Crystal	Symmetry	System	Method	Remark	Mean electron mass [m_e]
BiI6InNa2	#146	under biaxial strain of -0.5% in the (0001) plane	HSE	doubtful	0.59